Computed values

Within PBEsol, B2 cobalt monosilicide (-1.5% biaxial strain in the (001) plane) is found to have a density of states within about 0.2 eV of the Fermi energy of 0.702 states/eV per atom, a Fermi-surface average of v<sub>F</sub> of 3.220 10⁵ m/s, an electron spin polarization in an energy window around E<sub>F</sub> of -38.05 %, a maximum atom-resolved spin moment of 0.483 μ_B, a strain energy of -3.757 meV atom⁻¹ and a mean in-plane stress σ<sub>∥</sub> (positive = tensile) of 1.521 GPa.
SnPtS<sub>2</sub>Te<sub>2</sub> in P2/m, No. 10 (-3.6% uniaxial strain along [100], other dimensions held) was studied in r2SCAN+rVV10+SOC, where its density of states within about 0.2 eV of the Fermi energy equals 0.103 states/eV per atom, its strain energy equals 3.085 meV atom⁻¹ and its axial stress under uniaxial loading (tensile positive) equals -1.058 GPa.
Within TM, boron phosphide in P6<sub>3</sub>/mmc, No. 194 is found to have a density of states within about 0.2 eV of the Fermi energy of 0.251 states/eV per atom, a Fermi-surface average of v<sub>F</sub> of 10.60 10⁵ m/s and a ΔE relative to the ZB phase of 1099 meV atom⁻¹.
CuAu<sub>2</sub>In<sub>4</sub> in R-3m, No. 166 was studied in PBEsol, where its density of states within about 0.2 eV of the Fermi energy equals 0.380 states/eV per atom.
Within HSE06, TiW<sub>2</sub>Pt<sub>2</sub>Al<sub>3</sub> in P4mm, No. 99 is found to have a density of states within about 0.2 eV of the Fermi energy of 0.329 states/eV per atom.
Ti6GeSi2 in P-62m was studied in TM, where its density of states within about 0.2 eV of the Fermi energy equals 0.591 states/eV per atom.
Within r2SCAN, Hf4W in I4/m is found to have a density of states within about 0.2 eV of the Fermi energy of 1.161 states/eV per atom.
Al<sub>4</sub>NAs<sub>3</sub> in Amm2, No. 38 (+3% biaxial strain in the (010) plane, other dimensions held) was studied in r2SCAN-L (remark: doubtful: the average over energy may be far from the value at the Fermi level itself, and can even change the other way), where its density of states within about 0.2 eV of the Fermi energy equals 0.101 states/eV per atom.